| Crystal | Symmetry | Case | Method | Remark | Result |
|---|---|---|---|---|---|
| wurtzite AlN | P63mc | Zr on Al's site next to a vacancy of Al, charge 0, spin 1, about Cs symmetry, nucleus: N with 4 Al at 1.88 to 1.90 Å, 2.91 Å from the atom with the most spin, mean of 2 alike | DFT-HSE06 | - | isotropic ¹⁴N hyperfine coupling a 1.88 MHz; axial ¹⁴N hyperfine coupling b (A∥ = a + 2b) 0.98 MHz; quadrupole coupling eQVzz/h of ¹⁴N -0.06 MHz; net spin on the atom (in its Voronoi cell) 0.032 electrons; net s spin on the atom (in its PAW sphere) 0.002 electrons; net p spin on the atom (in its PAW sphere) 0.024 electrons |
| m-HfO2 | - | Sn_{Hf}–Sr_{Hf} complex, charge -1, spin 1/2, about C1 symmetry, nucleus: Sn with 6 O at 1.99 to 2.14 Å, part of the defect, 2.78 Å from the atom with the most spin | DFT-HSE06 | this charge is never the stable one; the isotropic part lacks core polarization | isotropic ¹¹⁹Sn hyperfine coupling a 113 MHz; axial ¹¹⁹Sn hyperfine coupling b (A∥ = a + 2b) 4.84 MHz |